[r²SCAN+U] orthorhombic O12 Ti4 Y3 [Pnma, No. 62]: volume = 11 Å³/atom
[HSE06] orthorhombic Cu1 S1 Sb1 [Pmn21, No. 31]: calculated band gap = 0.0 eV
[r2SCAN] Ba5(AsO4)3S [P21/m]: shear modulus = 26.6 GPa, Young's modulus = 69.5 GPa, Poisson ratio = 0.31, density = 4.99 g/cm³, hydrostatic bulk modulus = 58.4 GPa, universal anisotropy index = 0.13
[r²SCAN+rVV10] C18H32N8O2 [P-1]: hole mass (at 2° from [111]) = 15 m_e